Computed values

crystal, case, functional, remark, result
hydroxylated α-quartz SiO2(0001) (9.7 geminal silanols/nm²), "etch step (*O)SiF3 + ClF3(g) → *OClF2 + SiF4(g) (ClF3 breaking the last Si-O back bond; once the site has reacted with 1 HF), A_cell = 1.44 nm²", r2SCAN+rVV10, -, zero-point correction to the activation barrier (from the adsorbed state) 0.01 eV; zero-point correction to the transition-state energy (relative to the separated reactants) 0.03 eV; zero-point correction to the adsorption energy before reaction 0.02 eV; zero-point correction to the reaction energy (from the separated reactants to the separated products) -0.01 eV
"otherwise uncovered Si0.5Ge0.5(001)-2×1, commensurate with the silicon lattice at −2.0% strain", "reaction PHC(CH3)3* → PC(CH3)3* + H* (decomposition of an adsorbed fragment; the group's H moves to a surface Ge atom that is three or more bonds from its site, and its P atom bonds to a surface Si atom that is two bonds from its site) at the two atoms of one dimer (Si-PHC(CH3)3 and Si-H), in-plane supercell area 2.36 nm²", r2SCAN+rVV10, one random arrangement of the alloy, zero-point correction to the activation barrier -0.10 eV; zero-point correction to the reaction energy -0.02 eV
"Ge(001)-(2×1), bare except at the reaction site", "reaction SiCl2* → SiCl* + Cl* (decomposition of an adsorbed fragment; the group's Cl moves to a surface Ge atom that is two bonds from its site) bridging the two atoms of one dimer (Ge and Ge), in-plane supercell area 2.56 nm²", r2SCAN+rVV10, -, zero-point correction to the activation barrier -0.02 eV; zero-point correction to the reaction energy -0.01 eV
amorphous Al2O3 with 7.2 OH per nm², "reaction O-H* + SiH3(NiPr2) → O-SiH3* + HNiPr2 (first ligand exchange), 1.11 nm² cell", r2SCAN+rVV10, one patch of a glass that a learned potential made, zero-point correction to the activation barrier (from the adsorbed state) 0.04 eV; zero-point correction to the transition-state energy (relative to the separated reactants) 0.05 eV; zero-point correction to the adsorption energy before reaction 0.01 eV; zero-point correction to the reaction energy (from the separated reactants to the separated products) 0.03 eV
amorphous HfO2 with 6.7 F per nm², "ligand transfer F* + Ga(CH3)3 → CH3* + GaF(CH3)2, which hands CH3 to a top Hf atom (originally bonded to 5 F and 1 O), 1.19 nm² cell", r2SCAN+rVV10, "one patch of a glass that a learned potential made; the saddle may be that of another motion; the surface is metastable, as it has a lower form", zero-point correction to the activation barrier (from the adsorbed state) -0.06 eV; zero-point correction to the transition-state energy (relative to the separated reactants) 0.04 eV
"hydroxylated rutile SnO2(110), with 4.7 terminal OH and 4.7 bridging OH per nm²", "etch step *Sn + *OH + HF(g) + HF(g) → *Sn-F + HF(g) + H2O(g) (HF turning OH into H2O, with a second HF as the proton's relay), A_cell = 1.29 nm²", r2SCAN+rVV10, sensitive to the slab's thickness, zero-point correction to the activation barrier (from the adsorbed state) 0.02 eV; zero-point correction to the transition-state energy (relative to the separated reactants) 0.17 eV; zero-point correction to the co-adsorption energy of both molecules before reaction 0.15 eV; zero-point correction to the reaction energy (from the separated reactants to the separated products) 0.00 eV
bare (110) face of InP, "reaction H2O(g) → OH* + H* (dissociative adsorption; OH goes to the In atom and H to the P atom) at two bonded surface atoms (bare In and bare P), A_cell = 1.47 nm²", r2SCAN+rVV10, -, zero-point correction to the activation barrier (from the adsorbed state) -0.11 eV; zero-point correction to the transition-state energy (relative to the separated reactants) -0.03 eV; zero-point correction to the adsorption energy before reaction 0.09 eV; zero-point correction to the reaction energy (from the separated reactants to the product) -0.02 eV
clean Ta(110), "reaction MoCl4* → MoCl3* + Cl* (further dissociation; following MoCl5 → MoCl4* + Cl*; the grafted Mo is bonded to four Ta of the surface), in-plane supercell area 1.23 nm²", r2SCAN+rVV10, the starting surface has a lower form, zero-point correction to the activation barrier -0.02 eV
clean GaSb(110) surface, "etch step *SbH2 + *SbH → *Sb + SbH3(g) (SbH3 forming from SbH2 and a neighbouring SbH; once the site has reacted with 3 HCl), A_cell = 1.58 nm²", r2SCAN+rVV10, the initial surface may have a lower form; the path doesn't form the gaseous product, zero-point correction to the activation barrier -0.06 eV
clean MgO(100), "ligand transfer O* + NbCl5 → O-NbCl4* + Cl*, which hands Cl to a top Mg atom (originally bonded to 5 O), 1.41 nm² slab cell", r2SCAN+rVV10, the saddle may be that of another motion, zero-point correction to the activation barrier (from the adsorbed state) 0.00 eV; zero-point correction to the transition-state energy (relative to the separated reactants) 0.02 eV
"NH2/NH-terminated β-Si3N4(0001) (6.0 NH2/nm², 6.0 NH/nm²)", "etch step (*N)2(*NH)SiBr + HF(g) + H2O(g) → (*N)2SiBrF···*NH2 + H2O(g) (HF adding across the Si-N back bond (to *NH), with H2O as the proton's relay), A_cell = 1.50 nm²", r2SCAN+rVV10, a proton is already shared or passed in the adsorbed state, zero-point correction to the activation barrier (from the adsorbed state) -0.15 eV; zero-point correction to the co-adsorption energy of both molecules before reaction 0.21 eV
"Si(001)-(2×1), bare except at the reaction site", "reaction SiHCl2* → SiHCl* + Cl* (decomposition of an adsorbed fragment; the group's Cl moves to a surface Si atom that is three or more bonds from its site, and its Si atom bonds to a surface Si atom that is two bonds from its site) at the two atoms of one dimer (Si-SiHCl2 and Si-H), in-plane supercell area 2.36 nm²", r2SCAN+rVV10, the reference surface relaxed to a lower form, zero-point correction to the activation barrier -0.02 eV
clean GaAs (111)A substrate with the (2×2) surface structure, "reaction PH2C(CH3)3(g) → PHC(CH3)3* + H* (dissociative adsorption; PHC(CH3)3 goes to the Ga atom and H to the As atom) at two bonded surface atoms (bare Ga and bare As), in-plane supercell area 1.66 nm²", r2SCAN+rVV10, -, zero-point correction to the activation barrier (from the adsorbed state) -0.12 eV; zero-point correction to the transition-state energy (relative to the separated reactants) -0.10 eV; zero-point correction to the adsorption energy before reaction 0.03 eV; zero-point correction to the reaction energy (from the separated reactants to the product) -0.02 eV
bare TiO2-terminated tetragonal SrTiO3(001), "etch step Br2(g) → Br (on 1 O) + Br (on 1 Ti) (Br2 breaking its Br-Br bond), 1.21 nm² slab cell", r2SCAN+rVV10, -, zero-point correction to the activation barrier (from the adsorbed state) 0.00 eV; zero-point correction to the transition-state energy (relative to the separated reactants) 0.02 eV; zero-point correction to the adsorption energy before reaction 0.02 eV; zero-point correction to the reaction energy (from the separated reactants to the product) 0.03 eV
bare Ni(111), "reaction N2H4 → NH2* + NH2* (dissociative adsorption), 0.83 nm² cell", r2SCAN+rVV10, -, zero-point correction to the activation barrier (from the adsorbed state) -0.14 eV; zero-point correction to the transition-state energy (relative to the separated reactants) -0.07 eV; zero-point correction to the adsorption energy before reaction 0.07 eV; zero-point correction to the reaction energy (from the separated reactants to the product) -0.05 eV
clean Nb(110), "etch step CF4(g) → CF (on 3 Nb) + 3 F (each on 3 Nb) (CF4 breaking its C-F bond), 1.23 nm² slab cell", r2SCAN+rVV10, -, zero-point correction to the activation barrier (from the adsorbed state) -0.07 eV; zero-point correction to the transition-state energy (relative to the separated reactants) -0.06 eV; zero-point correction to the adsorption energy before reaction 0.01 eV; zero-point correction to the reaction energy (from the separated reactants to the product) -0.16 eV
"(OH + H)/AlN(10-10) (1 OH per top Al site, 1 H per top N site)", "etch step *Al + *NH + HF(g) + HF(g) → *Al-F + *NH-H + HF(g) (HF splitting its H-F bond over Al and NH, with a second HF as the proton's relay), A_cell = 0.93 nm²", r2SCAN+rVV10, "other bonds change too; the saddle covers only a later part of the step; the surface is metastable, as it has a lower form", zero-point correction to the activation barrier (from the adsorbed state) 0.01 eV; zero-point correction to the transition-state energy (relative to the separated reactants) 0.14 eV